First-principles data

Calculations on Ca1 Cl8 Rb3 Tl3 (space group #166) with r2SCAN+rVV10 yield an electron mass m* in the basal (ab) plane of 0.64 m_0 and an electron mass parallel to the c-axis of 1.1 m_0. Calculations on Hf5 N2 Zr3 (space group #72) with r2SCAN yield a magnetization M of 0.0 μB/atom. Calculations on Ce1 H2 Pt1 Sn1 (space group #194) with r2SCAN yield a magnetization of 0.14 T and a spin polarization ratio at the Fermi level of 34 %. Calculations on Br6 Hg1 Na1 Sc1 (space group #163) with r2SCAN+rVV10 yield a main component Vzz of the EFG tensor at Na of -0.059 ×10²¹ V/m², an electric field gradient asymmetry η at the sodium nucleus of 0.00, an abs(CQ) for Na of 0.148 MHz, a maximum sodium nuclear quadrupole resonance (NQR) frequency of 0.074 MHz, a main component Vzz of the EFG tensor at Sc of -0.23 ×10²¹ V/m² and an electric field gradient asymmetry η at the scandium nucleus of 0.00. Calculations on B4 La2 Pt1 Rh4 (space group #69) with r2SCAN yield a Fermi-level density of states g(EF) in the presence of SOC of 0.41 per eV per atom and a cohesive energy with SOC of 6.07 eV/atom. Calculations on C14H12Cl2N2O (space group #2) with r2SCAN+rVV10 yield an atomic volume of 10 Å³/atom. Calculations on zinc diarsenide (space group #98) with r2SCAN yield an electron mass m* in the basal (ab) plane of 0.34 m_0 and an electron mass parallel to the c-axis of 0.11 m_0. As measured, ZnAs2 (monoclinic, P21/c) has an electron mass of 0.35 m_e. With r2SCAN, we obtain for In5 Pd1 Sr1 (space group #123) an ε2^inter(3 eV) of 7.4 and an ε2^inter(5 eV) of 4.3.